Formula; System; Theory; Remark; Shortest C_ads–Ru_surf bond distance [Å]
CH3 on Ru(0001) with every fcc hollow filled by H; associative (non-dissociative) adsorption at 0.99 nm⁻²; RPBE; at best metastable, as a reacted form is lower in r2SCAN+rVV10; 2.24